Within r2SCAN meta-GGA, Hf3Mn2Zn (P4/mmm, no. 123) is found to have a mean interband ε2 from 800 to 2500 nm of 32.

Within r2SCAN meta-GGA, Pt5GeSi (P4/mmm, no. 123) is found to have a mean interband ε2 from 800 to 2500 nm of 26.

PdZr2Te4 (C2/m, no. 12) was studied in r2SCAN+rVV10, where its mean interband ε2 from 800 to 2500 nm equals 26.

Within r2SCAN meta-GGA, Sc6GeAs3P2 (C2/m) is found to have a mean interband ε2 from 800 to 2500 nm of 19.